Simulation summary

When the reaction Mo(CH2CHCH2)Cp(CO)2* → MoCp(CO)2* + CH2CHCH2* on Mo(321) precovered with 6.6 CO per nm² (1.67 nm² of surface per periodic cell) is calculated with r2SCAN+rVV10//rev-vdW-DF2 (remark: the same calculation in rev-vdW-DF2 missed its lab check on clean surfaces' barriers; the barrier may be far too high, as the path may not begin at the reactant's lowest pose; any barrier to entering the layer is left out; the saddle is mainly another motion than the bond's breaking), the energy of the activated complex relative to the reactant in the gas phase is -3.30 eV.